With PBE+D3(BJ), we obtain for ordered In0.5Ga0.5S [#160] a harmonic mean of the directional hole effective masses of 0.307 mₑ, an arithmetic mean of the Voigt and Reuss shear moduli of 19.65 GPa, a Hill-averaged Young's modulus of 48.82 GPa, a single-crystal elastic constant C11 of 89.50 GPa and a single-crystal elastic constant C12 of 26.07 GPa. Calculations on Ba4SrO5 [I4/mmm] with WC yield a harmonic mean of the directional hole effective masses of 0.927 mₑ. With DFT (LDA), we obtain for h-BN [#194] (uniaxially strained by -1.5% along [0001]) (remark: doubtful) a harmonic mean of the directional hole effective masses of 0.980 mₑ. Calculations on SnGeS2Se2 [Pm] with PBE+D3(BJ) (remark: doubtful: the gap is so narrow that the bands may be inverted) yield a harmonic mean of the directional hole effective masses of 0.579 mₑ. Calculations on a two-dimensional crystal of ordered MoSe0.5S1.5 (ε = +2.4% along the shortest lattice translation, zero transverse strain) with DFT-PBE yield a harmonic mean of the directional hole effective masses of 2.563 mₑ, an E_strain of 5.950 meV atom⁻¹ and a uniaxial stress (tension positive) of 2.744 N/m. With rSCAN, we obtain for a two-dimensional crystal of CdSe2Sn a harmonic mean of the directional hole effective masses of 0.652 mₑ. Calculations on ordered Ga0.875Al0.125P [#115] ((001) in-plane biaxial strain of +2.4%) with DFT-PBEsol yield a harmonic mean of the directional hole effective masses of 0.210 mₑ, an E_strain of 9.567 meV atom⁻¹ and a direction-averaged in-plane stress σip (positive for tension) of 3.082 GPa. With DFT-PBE, we obtain for MgHgZnTe3 [P3m1] a harmonic mean of the directional hole effective masses of 0.125 mₑ. Calculations on ordered Mg0.75Zn0.25Ge0.5Si0.5N2 [#1] with DFT-r2SCAN yield a harmonic mean of the directional hole effective masses of 1.534 mₑ. Calculations on O6Sb2W [#41] (+2% equibiaxial strain in (010), other strain components zero) with DFT-PBEsol yield a harmonic mean of the directional hole effective masses of 1.930 mₑ, an E_strain of 5.795 meV atom⁻¹ and a direction-averaged in-plane stress σip (positive for tension) of 3.400 GPa. With DFT-r2SCAN, we obtain for AlO6Pb2Ta [#225] (keeping the ScPb2TaO6 lattice) (remark: doubtful) a harmonic mean of the directional hole effective masses of 0.801 mₑ. Calculations on BaSrHfZrO6 [P2/m] (at 4 GPa) with RPBE (remark: doubtful) yield a harmonic mean of the directional hole effective masses of 1.441 mₑ. Calculations on ordered AlTe0.5Se0.25S0.25 [#6] with DFT-PBE yield a harmonic mean of the directional hole effective masses of 1.377 mₑ. Calculations on ordered HfSn0.5Ge0.5O4 [#35] with DFT-PBEsol yield a harmonic mean of the directional hole effective masses of 1.791 mₑ, an arithmetic mean of the Voigt and Reuss shear moduli of 105.0 GPa, a Hill-averaged Young's modulus of 271.2 GPa, a Hill-averaged Poisson ratio of 0.291 and an aggregate compressional wave velocity VP of 6.642 km s⁻¹. Calculations on ordered Ga0.5Al0.5Sb [#8] (uniaxially strained by +1.6% along [001]) with DFT-PBE yield a harmonic mean of the directional hole effective masses of 0.134 mₑ. Calculations on ordered LiGa0.5Al0.5O2 [#20] ((001) in-plane biaxial strain of -2%) with DFT-PBE yield a harmonic mean of the directional hole effective masses of 2.857 mₑ, an E_strain of 4.214 meV atom⁻¹ and a direction-averaged in-plane stress σip (positive for tension) of -2.739 GPa. With PBE+D3(BJ), we obtain for MoSSe [#8] a harmonic mean of the directional hole effective masses of 0.845 mₑ. Calculations on ordered Ga0.8Al0.2P0.2As0.8 [#119] with PBE+D3 yield a harmonic mean of the directional hole effective masses of 0.129 mₑ. With DFT-r2SCAN, we obtain for C2SiTi [#8] a harmonic mean of the directional hole effective masses of 0.875 mₑ. With rSCAN, we obtain for Y2SSe2 [P-6m2] a harmonic mean of the directional hole effective masses of 0.322 mₑ. Calculations on Al2HfO6Sr [#123] with DFT-PBEsol yield a harmonic mean of the directional hole effective masses of 1.855 mₑ. Calculations on orthorhombic Sb2Se3 [#62] with r2SCAN+D3(BJ) yield a harmonic mean of the directional hole effective masses of 0.536 mₑ. With DFT (LDA), we obtain for Ba4O8SnTi [#12] (remark: doubtful) a harmonic mean of the directional hole effective masses of 1.532 mₑ. Calculations on CdSe4Y2 [#156] (pressurized to 0.5 GPa) with revTPSS yield a harmonic mean of the directional hole effective masses of 1.814 mₑ.